First-principles data

compound; symmetry; system; theory; remark; result
tetragonal PtCu3; I4/mmm, #139; (100) surface plane, 5.6 Å film; GGA-PBEsol; -; D(E) averaged from about 0.2 eV below to about 0.2 eV above EF 0.392 states/eV per atom
tetragonal K2MgSnS4; I-42m, #121; -; GAM; -; B0 24 GPa
tetragonal GaSn2Sb; I-42d, #122; (110) surface plane, 4.5 Å film; r²SCAN; -; workfunction 4.34 eV
monoclinic InGaTe3; C2, #5; -; HSE; -; minimum distance between any two atoms 2.557 Å
ecandrewsite (ZnTiO3); -; substitutional selenium on the titanium site, 1 in 8; BEEF-vdW; doubtful: it includes the strain energy of another functional's geometry; substitution energy 8.06 eV
mullite-type Bi2Fe4O9; -; substitutional chlorine on the oxygen site (site 1 of 4), 1 in 18; GGA-PBEsol; not the ground state; "D(E) averaged from about 0.4 eV below to about 0.4 eV above EF 0.559 states/eV per atom; spin polarization around the Fermi energy -74.75 %; total magnetic moment per cell 23 Bohr magnetons; maximum local spin moment 3.466 Bohr magnetons"
tetragonal Cs2SnCl2I2; I4/mmm, #139; neutral missing chlorine atom, 35-atom cell; WC; -; "total magnetic moment per cell 1 Bohr magnetons; maximum local spin moment 0.326 Bohr magnetons"
Tl2HgGeTe4; I-42m; (100) surface, 8.3 Å film; N12; -; valence band maximum below the vacuum level 4.91 eV
rhombohedral Ba8Pd3P; R-3m, #166; substitutional selenium on the phosphorus site, 1 in 4; BEEF-vdW; -; D(E) averaged from about 0.4 eV below to about 0.4 eV above EF 0.807 states/eV per atom
RuIrS4; P21/c; -; GGA-PBEsol; -; B0 191 GPa
PtAg3; -; (11-20)-oriented film, about 8 Å thick ({110} on the underlying cubic axes), with Mg for the outermost Ag; HSEsol; -; theoretical VBM–CBM gap 0.00 eV
trigonal Nb3Mn7FeIn; P3m1, #156; substitutional scandium on the niobium site (next to 3 In, 12 Mn and 1 Nb), 1 in 9; HISS; doubtful: the cells may differ in a second way, such as a distortion that only some of them made, so their differences needn't come from the stated change; D(E) averaged from about 0.4 eV below to about 0.4 eV above EF 0.470 states/eV per atom
tetragonal AuAsO4; I-4, #82; (100) surface plane, 15.1 Å film; r2SCAN+D3(BJ); -; E_surf 0.60 J/m²
orthorhombic PbCd7S8; Amm2, #38; neutral missing cadmium atom (site 3 of 4), 32-atom cell; SCAN+rVV10; doubtful; "total magnetic moment per cell 0.117 Bohr magnetons; maximum local spin moment 0.018 Bohr magnetons"
trigonal InGaNAs; P3m1, #156; (11-20) surface plane, 5.6 Å film; WC; -; E_vac − E_CBM 4.70 eV
InGaS2Se; Cmc21; sheet, 1 layer; DFT-LDA; doubtful: it includes the strain energy of another functional's geometry; enthalpy of formation -0.63 eV atom⁻¹
orthorhombic ordered AlAs0.5Sb0.5; Pmc21, #26; (010) surface plane, 14.4 Å film; optB88-vdW; -; E_surf 0.68 J/m²
AlB2-type YB2; P6/mmm, #191; substitutional gallium on the boron site, 1 in 16; r²SCAN; -; "a-axis length 3.354 Å; lattice parameter c 3.900 Å; avg. dopant–NN distance (3 neighbors) 2.104 Å; relative change in volume per atom 4.267 %"
tetragonal AgCu5Zn4; P4/mmm, #123; (101) surface plane, 5.7 Å film; HSE12s; -; workfunction 4.08 eV
Mg2Cu3Zn; P63/mmc; neutral Zn-on-Mg antisite, 36-atom cell, from the pure elements; PET-MAD-S 1.6 (machine-learned potential); -; E_form 0.42 eV
MnTe2S6; C2/m; sheet, 1 layer; DFT-LDA; -; E_vac − E_CBM 5.68 eV
trigonal In5GaP4As2; P3m1, #156; neutral arsenic self-interstitial, 36-atom cell; r²SCAN; -; largest displacement of a host atom 1.357 Å
tetragonal TiV; P4/nmm, #129; (001) surface plane, 12.9 Å film; HISS; -; workfunction 3.31 eV
D019 MoIr3; -; (10-10) surface plane, 14.2 Å film; r²SCAN; -; E_surf 3.06 J/m²